Computed values

compound  symmetry  method  remark  highest-frequency Γ mode without LO–TO splitting [cm-1]
Cu5ZnPt2  No. 139  PET-OMAD-S (machine-learned potential)  without LO-TO splitting  248
ScRbO2  No. 194  BEEF-vdW  without LO-TO splitting  567